With CAM-B3LYP, we obtain for SrBaCaNSb (space group Pmmm) (remark: doubtful: it includes the strain energy of another functional's geometry) a ΔE_mix vs. P4/mmm SrCa2NSb and P4/mmm SrBa2NSb of 42.19 meV atom⁻¹.
With CAM-B3LYP, we obtain for Sr2BaCa3N2Sb2 (space group Fmmm) (remark: doubtful: it includes the strain energy of another functional's geometry) a ΔE_mix vs. P4/mmm SrCa2NSb and P4/mmm SrBa2NSb of 28.34 meV atom⁻¹.